Computed values

| formula | method | specific resistance [fΩ m²] |
|---|---|---|
| Σ3(112) Mo grain boundary co-doped with C at interstitial position 2 and S on the small-volume Mo site (2-fold cell) | LDA (CP2K, on a learned potential's structure) | 0.913 |
| Ru (20-21) GB + O interstitial (site #1) | LDA (SIESTA, on a learned potential's structure, single-ζ) | 0.767 |
| (10-11) GB in Ru with interstitial F at site 1 and Si substituting for Ru at the compressed site | LDA (SIESTA, on a learned potential's structure, single-ζ) | 0.9497 |
| P-doped Ir Σ3(112) GB (substitution at the compact site) | LDA (SIESTA, on a learned potential's structure, single-ζ) | 0.8155 |
| Σ9(221) GB in Rh | LDA (SIESTA, unrelaxed, basis: double-ζ polarised) | 0.3933 |
| a Σ5(310) grain boundary in Mo with S for its roomy atom | r²SCAN (our DFT code, on a learned potential's structure) | 1.216 |
| Σ = 19 (331) cobalt grain boundary with a substitutional fluorine solute on the expanded site | r²SCAN (our DFT code) | 1.542 |
| a Σ17(410) grain boundary in Cu with S for its tight atom | LDA (SIESTA, unrelaxed, minimal basis) | 0.6589 |
| a Σ9(221) grain boundary in Cu with C in hole 1 and C for its roomy atom and S for its tight atom | r²SCAN (CP2K, on a learned potential's structure) | 1.353 |
| Σ3(112) grain boundary in Mo with O in hole 1 and S in hole 2 and C in hole 3, in a 3-fold cell | LDA (CP2K, on a learned potential's structure) | 1.216 |
| Σ11 (332) coincidence site lattice (CSL) boundary in Cu | LDA (SIESTA, unrelaxed, basis: double-ζ polarised, transmission mesh ang: 130) | 0.1827 |
| a Σ3(111) grain boundary in Cu with O for its roomy atom, in a 2-fold cell | LDA (SIESTA, on a learned potential's structure, single-ζ) | 1.153 |
| (10-15) grain boundary in Ru with a vacancy at the expanded site | LDA (SIESTA, on a learned potential's structure, single-ζ) | 0.7319 |
| Ru (11-22) GB with O_i (site 2) + C_i (site 3) | LDA (SIESTA, on a learned potential's structure, single-ζ) | 0.6832 |
| a (10-11) grain boundary in Ru with S for its tight atom | r²SCAN (our DFT code, on a learned potential's structure) | 0.7664 |
| Σ19(116) grain boundary in Cu, second form, with C in hole 3 and C for its roomy atom and its tight atom taken out | r²SCAN (CP2K, on a learned potential's structure) | 0.3681 |
| Ru (10-14) GB + C interstitial (site #1) | LDA (SIESTA, on a learned potential's structure, single-ζ) | 0.6368 |
| clean Σ5(210) Co GB | LDA (SIESTA, unrelaxed, minimal basis) | 0.3451 |
| Mo Σ3(112) GB + V_Mo (loose site, 2× cell) | LDA (CP2K, on a learned potential's structure) | 0.87 |
| a Σ5(210) grain boundary in Co with B in hole 1 | LDA (SIESTA, relaxed, single-ζ, mesh ang: 36, transmission mesh ang: 180) | 0.4982 |
| Σ = 11 (113) CSL boundary in rhodium with one H atom in each of voids 1 and 2 | LDA (CP2K, on a learned potential's structure, transmission mesh ang: 180) | 0.3394 |